First-principles data

When the reaction Ti(N(CH3)2)(NH2)* → Ti(NH2)* + N(CH3)2* on N/Ti-terminated TiN(100) is calculated with optB88-vdW//rev-vdW-DF2 (remark: this method puts whole depositions too far uphill), the reaction energy (each species adsorbed separately) is 1.72 eV. We ran r2SCAN+rVV10 on the reaction SnCl4(g) + H* → SnCl3* + HCl(g) (exchange with a surface group; the two bonds swap partners) at a surface Ge atom next to Ge on hydrogen-covered silicon (001) 2×1 surface (2.36 nm² cell) (remark: not checked against measurements; other bonds change too) and found that its reaction energy (from the separated reactants to the separated products) is -0.49 eV, its reaction energy (from the separated reactants to the adsorbed products, before desorption) is -0.77 eV and its desorption energy of the gaseous product is 0.28 eV. When the Rh(CH2CHCH2)(CO)2* + H* → Rh(CO)2* + CH3CHCH2* step on the (111) surface of Rh is calculated with rev-vdW-DF2 (remark: this method puts whole depositions too far uphill), the reaction energy (each species adsorbed separately) is 0.21 eV. We ran RPBE//rev-vdW-DF2 on the reaction SiH3Cl* → SiH3* + Cl* on Mo(111) (remark: not checked against measurements) and found that its reaction energy (each species adsorbed separately) is -1.92 eV.